Calculated properties

compound & space group & method & incompressibility [GPa] \\
\hline
PrMg$_{2}$Ni$_{8}$Pd & R$\bar{3}$m, No. 166 & r2SCAN meta-GGA & 140 \\
Zr$_{5}$N$_{6}$ & C2/m, No. 12 & r2SCAN+rVV10 & 224 \\
BaPd$_{6}$Ga$_{4}$ & P$\bar{6}$m2, No. 187 & r2SCAN meta-GGA & 121 \\
orthorhombic Cd$_{2}$SnO$_{4}$ & - & r2SCAN meta-GGA & 156 \\
Zr$_{3}$O & R32, No. 155 & r2SCAN meta-GGA & 141 \\
Pb$_{2}$CdTeO$_{6}$ & P2$_{1}$/c, No. 14 & r2SCAN meta-GGA & 99 \\
Pr$_{2}$Pd$_{3}$Al$_{5}$ & Ibam, No. 72 & r2SCAN meta-GGA & 101 \\
TaCoNi$_{2}$ & Amm2, No. 38 & r2SCAN meta-GGA & 231 \\
Ti$_{3}$Sn$_{5}$S$_{12}$ & Pm, No. 6 & r2SCAN+rVV10 & 35 \\
TlAgO$_{2}$ & R$\bar{3}$m, No. 166 & r2SCAN+rVV10 & 110 \\
ScMn$_{2}$Ga$_{5}$ & I4/mmm, No. 139 & r2SCAN meta-GGA & 88 \\
Zr$_{2}$S$_{3}$ & C2/m, No. 12 & r2SCAN+rVV10 & 88 \\
YZr5 & P-62m & r2SCAN meta-GGA & 83 \\
ThAu2Al2 & I4/mmm & r2SCAN meta-GGA & 120 \\
Lu$_{7}$HfNb$_{8}$C$_{16}$ & P$\bar{1}$, No. 2 & r2SCAN meta-GGA & 228 \\
ZrHg & P4/mmm, No. 123 & r2SCAN meta-GGA & 111 \\
Ca3PtBi2 & Pnma & r2SCAN meta-GGA & 44 \\
TaNiP & Pnma, No. 62 & r2SCAN meta-GGA & 248 \\
Ta3W & Immm & r2SCAN meta-GGA & 227 \\
U2Tc & Fmmm & r2SCAN+rVV10 & 203 \\
AgCu$_{7}$P$_{8}$N$_{16}$ & I$\bar{4}$, No. 82 & DFT (PBEsol) & 220 \\
Ag$_{2}$CdGeTeSe$_{3}$ & Cm, No. 8 & r2SCAN+rVV10 & 47 \\
Sc$_{15}$CrC$_{8}$ & P3m1, No. 156 & r2SCAN meta-GGA & 77 \\
Ag7Ga & P4/mmm & r2SCAN meta-GGA & 102 \\